Calculated properties

The recoil ejection of Ge from the surface of unterminated rutile GeO$_{2}$(110) (outward normal impulse on the germanium atom, bound to the surface via 6 oxygen neighbors and recessed 1.09 Å from the highest atom, 1.07 nm² simulation cell at 0 K) was studied in HSE06 on r2SCAN geometries (remark: not checked against measurements), where its unrelaxed removal energy of neutral Ge (all atoms fixed) equals 16.07 eV.
An O atom (bonded to 1 In and 2 Ga; 3.67 Å from the defect) at an O vacancy holding two H (charge +2; as one H on metal and a hydroxyl; the missing O was bonded to 3 Ga; nearest metals Ga at 1.9 Å, Ga at 2.2 Å, Ga at 2.3 Å, In at 3.5 Å and Ga at 3.7 Å) in a-In-Ga-O (cation ratio In:Ga = 1:5) was studied in r2SCAN meta-GGA (remark: such values missed their lab check; a learned potential made the glass), where its ¹⁷O C_Q equals 5.34 MHz and its EFG asymmetry parameter η equals 0.23.